Calculated properties

We ran TASK on Ba2TiSnO6 (P4/mmm) (+5.4% shear strain between [001] and [110]) (remark: doubtful) and found that its hole effective mass m_h* harmonically averaged over directions is 1.209 m0. We ran DFT (PBEsol) on orthorhombic lanthanum(III) oxide (Pnma) ((100) in-plane biaxial strain of -0.5%) and found that its hole effective mass m_h* harmonically averaged over directions is 2.529 m0, its total energy per atom referenced to zero strain is 0.534 meV/atom and its average in-plane stress (tensile positive) is -0.954 GPa.